Simulation summary

compound; space group; theory; result
Pt2Te; P63/mmc; PBEsol+SOC; "a-axis resistivity at 300 K 19 μΩ-cm; electrical resistivity along the c axis at 300 K 17 μΩ-cm"
YRu2P2; I4/mmm; r2SCAN; "a-axis resistivity at 300 K 31 μΩ-cm; electrical resistivity along the c axis at 300 K 13 μΩ-cm"
IrAl4Ge; I41/amd; PBEsol+SOC; "a-axis resistivity at 300 K 18 μΩ-cm; electrical resistivity along the c axis at 300 K 17 μΩ-cm"
MnPd2Au; P4/mmm; PBEsol; "a-axis resistivity at 300 K 3.7 μΩ-cm; electrical resistivity along the c axis at 300 K 3.6 μΩ-cm"
Pd2As; Cmc21; r2SCAN; "a-axis resistivity at 300 K 92 μΩ-cm; electrical resistivity along the b axis at 300 K 81 μΩ-cm; electrical resistivity along the c axis at 300 K 82 μΩ-cm"
PrOs2Si2; I4/mmm; r2SCAN; "a-axis resistivity at 300 K 21 μΩ-cm; electrical resistivity along the c axis at 300 K 10 μΩ-cm"
ordered Hf0.2Zr0.8C; I4/mmm; r2SCAN; "a-axis resistivity at 300 K 19 μΩ-cm; electrical resistivity along the c axis at 300 K 18 μΩ-cm"
Mg4In2N; I41/amd; r2SCAN; "a-axis resistivity at 300 K 8.3 μΩ-cm; electrical resistivity along the c axis at 300 K 67 μΩ-cm"